Computed values

compound; space group; theory; result
In3GaTe2SeS; Cm; r2SCAN+D3(BJ); "average bond length from In to its 4 closest atoms 2.688 Å; average bond length from Ga to its 4 closest atoms 2.649 Å"
ordered Al1.5In4.5S7; Pm; PBEsol; "average bond length from In to its 4 closest atoms 2.676 Å; average bond length from Al to its 4 closest atoms 2.431 Å"
aluminum indium gallium arsenide Al2InGa5As8; Cm; r2SCAN; "average bond length from In to its 4 closest atoms 2.605 Å; average bond length from Al to its 4 closest atoms 2.455 Å"
In3GaP3As; Cm; PBE; average bond length from In to its 4 closest atoms 2.596 Å
In2Ga4Se3S3; Cm; r2SCAN+D3(BJ); average bond length from In to its 4 closest atoms 2.569 Å
In6PAs5; Pm; r2SCAN; average bond length from In to its 4 closest atoms 2.631 Å
In5GaAs2P4; P1; r2SCAN; average bond length from In to its 4 closest atoms 2.583 Å
AlIn7P3As2Sb3; Pm; r2SCAN; "average bond length from In to its 4 closest atoms 2.678 Å; average bond length from Al to its 4 closest atoms 2.573 Å"